2×1-reconstructed Si(100) with both atoms of each dimer terminated by one H apiece, reaction Si-H* + Si3H8 → Si-SiH3* + SiH3(SiH3), 1.18 nm² cell; r2SCAN+rVV10; Si-Si distance at the transition state (a bond that the reaction forms) 2.46 Å; Si-H distance at the transition state (a bond that the reaction forms) 1.84 Å; Si-H distance at the transition state (a bond that the reaction breaks) 1.87 Å; Si-Si distance at the transition state (a bond that the reaction breaks) 2.47 Å; lower bound on the transition state's imaginary frequency 674 cm-1; zero-point correction to the transition-state energy (relative to the separated reactants) -0.03 eV
clean Si<sub>0.25</sub>Ge<sub>0.75</sub>(001)-(2×1) strained to Si (−3.0%), reaction SiH3CH3(g) → SiH2CH3* + H* (dissociative adsorption) at the two atoms of one dimer (bare Si and bare Si), 2.36 nm² cell; r2SCAN+rVV10 (remark: one random arrangement of the alloy); Si-Si distance at the transition state (a bond that the reaction forms) 2.76 Å; H-Si distance at the transition state (a bond that the reaction forms) 1.59 Å; Si-H distance at the transition state (a bond that the reaction breaks) 1.76 Å; lower bound on the transition state's imaginary frequency 158 cm-1
clean Si(001)-(2×1) with one subsurface P atom just below the reaction site, reaction SiH4(g) → SiH3* + H* (dissociative adsorption) at the two atoms of one dimer (bare Si and bare Si), 2.36 nm² cell; r2SCAN+rVV10; Si-Si distance at the transition state (a bond that the reaction forms) 2.88 Å; H-Si distance at the transition state (a bond that the reaction forms) 1.60 Å; Si-H distance at the transition state (a bond that the reaction breaks) 1.72 Å; lower bound on the transition state's imaginary frequency 211 cm-1
H-passivated 4H-SiC(0001), reaction SiCl2(g) + H* → SiHCl2* (insertion in a surface bond) at a surface Si atom, 0.98 nm² cell; r2SCAN+rVV10; Si-Si distance at the transition state (a bond that the reaction forms) 2.52 Å; Si-H distance at the transition state (a bond that the reaction forms) 1.72 Å; Si-H distance at the transition state (a bond that the reaction breaks) 1.71 Å; lower bound on the transition state's imaginary frequency 210 cm-1
clean Si0.5Ge0.5(001)-2×1, strained to the lattice of Si (−2.0%), reaction SiH2Cl2(g) → SiHCl2* + H* (dissociative adsorption) at the two atoms of one dimer (bare Si and bare Si), 2.36 nm² cell; r2SCAN+rVV10 (remark: one random arrangement of the alloy); Si-Si distance at the transition state (a bond that the reaction forms) 2.82 Å; H-Si distance at the transition state (a bond that the reaction forms) 1.66 Å; Si-H distance at the transition state (a bond that the reaction breaks) 1.62 Å; lower bound on the transition state's imaginary frequency 81 cm-1
otherwise H-covered Si0.75Ge0.25(001)-2×1, strained to the lattice of Si (−1.0%), reaction Si2H6(g) → SiH3* + SiH3* (dissociative adsorption; SiH3 goes to the Si atom and SiH3 to the Ge atom) at the two atoms of one dimer (bare Si and bare Ge), 2.36 nm² cell; r2SCAN+rVV10 (remark: one random arrangement of the alloy); Si-Si distance at the transition state (a bond that the reaction forms) 2.80 Å; Si-Ge distance at the transition state (a bond that the reaction forms) 2.58 Å; Si-Si distance at the transition state (a bond that the reaction breaks) 2.48 Å; lower bound on the transition state's imaginary frequency 221 cm-1
clean Si(001)-(2×1) with one Ga substituted at the closest like top-layer site that is not bonded to the reaction site, reaction SiH3CH3(g) → SiH2CH3* + H* (dissociative adsorption) at the two atoms of one dimer (bare Si and bare Si), 2.36 nm² cell; r2SCAN+rVV10; Si-Si distance at the transition state (a bond that the reaction forms) 2.82 Å; H-Si distance at the transition state (a bond that the reaction forms) 1.59 Å; Si-H distance at the transition state (a bond that the reaction breaks) 1.73 Å; lower bound on the transition state's imaginary frequency 138 cm-1
otherwise H-covered Si(001)-2×1, with one Sb atom in the nearest like top site that isn't bonded to the site, reaction SiHCl3(g) → SiHCl2* + Cl* (dissociative adsorption) at the two atoms of one dimer (bare Si and bare Si), no H on Sb, 2.36 nm² cell; r2SCAN+rVV10; Si-Si distance at the transition state (a bond that the reaction forms) 3.08 Å; Cl-Si distance at the transition state (a bond that the reaction forms) 2.40 Å; Si-Cl distance at the transition state (a bond that the reaction breaks) 2.16 Å; lower bound on the transition state's imaginary frequency 97 cm-1
clean Si(001)-2×1, with one As atom just under the site, reaction Si2H6(g) → Si2H5* + H* (dissociative adsorption) at the two atoms of one dimer (bare Si and bare Si), 2.36 nm² cell; r2SCAN+rVV10; Si-Si distance at the transition state (a bond that the reaction forms) 2.88 Å; H-Si distance at the transition state (a bond that the reaction forms) 1.59 Å; Si-H distance at the transition state (a bond that the reaction breaks) 1.76 Å; lower bound on the transition state's imaginary frequency 197 cm-1
clean Si(001)-(2×1) with one Sn substituted at the closest like top-layer site that is not bonded to the reaction site, reaction Si2H6(g) → Si2H5* + H* (dissociative adsorption) at the two atoms of one dimer (bare Si and bare Si), 2.36 nm² cell; r2SCAN+rVV10; Si-Si distance at the transition state (a bond that the reaction forms) 2.90 Å; H-Si distance at the transition state (a bond that the reaction forms) 1.62 Å; Si-H distance at the transition state (a bond that the reaction breaks) 1.69 Å; lower bound on the transition state's imaginary frequency 147 cm-1